DFT results

| crystal | space group | functional | volumetric mass density [g/cm³] | ΔE vs. competing phases [meV per atom] | atomization energy per atom [eV/atom] |
|---|---|---|---|---|---|
| Ba2CaNbO5(OH) | Cm, no. 8 | DFT-r2SCAN | 5.34 | 36 | 5.82 |